Calculated properties

Co_W substitutional defect at the (114) symmetric [1-10]-tilt grain boundary in C11b WSi₂, solute on the W site 1.1 Å away from the interface plane, boundary area of 0.82 nm² per solute atom by r2SCAN (remark: not checked against measurements) -> bulk-to-segregation-site energy difference for the solute, substitutional in bulk WSi₂ as reference (negative = exothermic segregation) -1.81 eV
W-site Ti at the commensurate tetragonal WSi₂(110)/TiN(111) heterointerface, N-terminated on the TiN side, areal solute density 1/0.71 nm⁻², commensurate 4:9 surface cells, θ = 0.2°, ε(TiN) = 1.2%, 0.4% by r2SCAN (remark: not checked against measurements; an idealized interface, with no sites tried inside the TiN) -> impurity segregation energy at the most favourable site with respect to a substitutional lattice site in bulk WSi₂ (negative = exothermic) -2.30 eV
ruthenium substituted on an Si site at the coincidence interface of tetragonal WSi₂(110) with Si-terminated 3C-polytype SiC(111), areal solute density 1/0.71 nm⁻², commensurate 4:9 surface cells, θ = 0.2°, ε(SiC) = -1.7%, -2.5% by r2SCAN (remark: not checked against measurements; an idealized interface, with no sites tried inside the SiC) -> impurity segregation energy at the most favourable site with respect to a substitutional lattice site in bulk WSi₂ (negative = exothermic) -3.28 eV